Al₅Mn₂₄ (space group I-43m)
functional: r2SCAN
average Bader volume per Mn atom: 14.0 Å³
average Bader volume per Al atom: 11.4 Å³

Al₄CoIrY₂ (space group Amm2)
functional: r2SCAN
yttrium 4d occupation number per atom: 2.1
E_F-referenced center of mass of the occupied Y 4d partial DOS: -2.36 eV
cobalt 3d occupation number per atom: 8.1
E_F-referenced center of mass of the occupied Co 3d partial DOS: -1.37 eV
iridium 5d occupation number per atom: 8.2
E_F-referenced center of mass of the occupied Ir 5d partial DOS: -3.09 eV

CaF₅Rh (space group C2/c)
functional: r2SCAN
valence-band separation E_v1 − E_v2: 0.04 eV

elpasolite Cl₆Cs₂EuLi
functional: r2SCAN+rVV10 shifted to the HSE06 gap
refractive index in the long-wavelength limit: 1.74
optical permittivity ε_opt: 3.02
index of refraction n for 589 nm light: 1.83
photon energy at which the direct absorption coefficient reaches 1 μm⁻¹: 2.43 eV
theoretical onset–gap separation (E_onset − E_gap): 0.10 eV
photon energy at which the direct absorption coefficient reaches 10 μm⁻¹: 2.61 eV

Ge₂Th₃ (space group P4/mbm)
functional: r2SCAN
ε_1 at 633 nm: -4.6
dielectric loss factor ε″ at 633 nm wavelength: 26

Cl₄CsF (space group C2/m)
functional: r2SCAN+rVV10
average Bader volume per Cs atom: 37.6 Å³
average Bader volume per Cl atom: 29.2 Å³
average Bader volume per F atom: 16.0 Å³

Fe₄PdPt₁₅ (space group P4/mmm)
functional: r2SCAN
D(E_F) with spin-orbit interaction: 0.81 per eV per atom

SbSCl9 (space group R-3m)
functional: r2SCAN+rVV10
CBM effective mass: 4.10 m_0

Co₃Ir₇ (space group C2/m)
functional: r2SCAN
remark: metallic, and in good metals electrons carry most of the heat
B/G ratio: 1.76
longitudinal sound velocity: 5.31 km s⁻¹
S-wave velocity V_S: 3.02 km s⁻¹
Debye-averaged speed of sound: 3.36 km s⁻¹
Debye temp.: 421 K
minimal lattice thermal conductivity (k_min): 1.1 W/(m·K)

Rh4PdPt4 (space group I4/mmm)
functional: r2SCAN
lightness (L*): 90
CIELAB a*: 0.00
CIE 1976 b* coordinate: 3
C* (CIELAB color): 3

Ca₂Ge₄Pd₃Sn (space group P-4m2)
functional: r2SCAN
average Bader volume per Ca atom: 14.1 Å³
average Bader volume per Pd atom: 22.0 Å³
average Bader volume per Sn atom: 22.1 Å³
average Bader volume per Ge atom: 20.2 Å³

Au₂RhZn (space group P4/mmm)
functional: r2SCAN
mean net atomic charge of Rh from Bader analysis: -0.08 e
mean net atomic charge of Au from Bader analysis: -0.29 e
mean net atomic charge of Zn from Bader analysis: 0.66 e

Ga₂Pt₃Y (space group P6₃/mmc)
functional: r2SCAN
product of resistivity and electron mean free path along the least favourable axis: 19.0 ×10⁻¹⁶ Ω m²

Cu₃GeZn (space group P-1)
functional: r2SCAN
density of electronic states at ε_F: 0.24 per eV per atom

C₁₁H₉N₃O (space group P-1)
functional: r2SCAN+rVV10
energy above the convex hull: 221 meV/atom
cohesive energy (E_coh): 5.20 eV/atom
mass density: 1.51 g/cm3

HfNi2Si2 (space group I4/mmm)
functional: r2SCAN
volume-normalized absorption cross section of a small nanosphere in water (400–700 nm): 16 μm²/μm³
volume-normalized absorption cross section of a small nanosphere in water (700–1350 nm): 8.5 μm²/μm³